Calculated properties

(0001) BaGa(BO3)F2 surface (space group P6_3/m), outermost layer F, subsurface Ba, from the bulk band edges by DFT-r2SCAN → E_vac − E_CBM 0.40 eV